1. Pb3ZrTiSnO9 in Cm, No. 8: PBE0 (remark: doubtful: it includes the strain energy of another functional's geometry) energy of mixing from Pb3Ti2SnO9 and Pb3Zr2SnO9 in the Cm structure 1.859 meV/atom